| compound | case | functional | remark | result |
|---|---|---|---|---|
| As dangling bond (backed by two Ga) with O in place of the As near the interface of Al2O3 on As-terminated GaAs(001) | interface 1 (Al₂O₃ on the upper As-terminated GaAs(001) face), 0.7 Å into the GaAs | r²SCAN | one site in one model; one charge is only metastable; the defect moves or rebonds away from this site; the carrier is trapped on other atoms nearby; its depth differs with its charge; the same calculation in HSE06 missed its lab check | transition level above valence band of GaAs (+2/+1) -1.32 eV |
| interstitial H near the interface of HfO2 on GaAs(110) | 1.9 Å into the GaAs from interface 2, the lower (110) face of GaAs against HfO2, bonded to 1 As + 1 Ga at charge +1, bonded to 1 Ga at charge -1 | HSE06 | one site in one model; a metastable level; includes a wider rearrangement of the stack; not converged with the cell's size; this method missed its lab check | transition level above valence band of GaAs (0/-1) 0.01 eV; transition level below conduction band of GaAs (0/-1) 1.24 eV; transition level above valence band of amorphous HfO2 (0/-1) 3.13 eV; transition level below conduction band of amorphous HfO2 (0/-1) 2.42 eV |